First-principles data

amorphous InGaZnO4 (a-InGaZnO4), 14 O atoms (those within 4 Å of the defect) at an O vacancy holding one H (charge +1; as H on metal; the missing O was bonded to 1 In and 3 Ga; nearest metals Ga at 2.0 Å, Ga at 2.3 Å, Ga at 2.4 Å, In at 2.5 Å and Ga at 3.7 Å) / DFT (r2SCAN) (remark: not checked against measurements; a learned potential made the glass; without the cell's charged background, about 0.2 eV higher per unit of positive charge) / mean initial-state O 1s binding-energy shift (relative to the same atoms without the defect): 0.16 eV
amorphous SiO2 with 4.1 OH per nm², reaction O-H* + Hf(NO3)4 → O-Hf(NO3)3* + HNO3 at a full inhibitor layer of bis(dimethylamino)dimethylsilane (bound by SiMe2(NMe2)2 + H* → SiC4H12N* + C2H7N; 2.1 per nm²), 1.45 nm² cell, gas at 10 Pa / transition-state theory on optB88-vdW//r2SCAN+rVV10 (remark: not checked against measurements; from a constrained structure, not a true saddle; one patch of a glass that a learned potential made; the slab has a lower form; with estimated vibrations) / Arrhenius activation energy of the reaction from the adsorbed state (250 °C): 0.79 eV / log10 of the rate constant of the reaction from the adsorbed state in s⁻¹ (250 °C): 3.9 / log10 of the reaction probability per collision (250 °C): -7.6